crystal, space group, method, result
orthorhombic NbTlB2O6, "Pna21, orthorhombic", r2SCAN shifted to the HSE06 gap, onset of direct absorption at 1 per μm 4.94 eV; theoretical onset above band gap 0.14 eV; onset of direct absorption at 10 per μm 5.33 eV; direct absorption at 589 nm 0.00 per μm; efficiency of an ideal solar cell 0.5 μm thick by direct absorption 0.0 %
rhombohedral CrGeS3, "R-3, rhombohedral", r2SCAN+rVV10, shear modulus 25.8 GPa; Young's modulus 64.4 GPa; Poisson ratio 0.25; density 3.79 g/cm³; hydrostatic bulk modulus 33.1 GPa; universal anisotropy index 5.6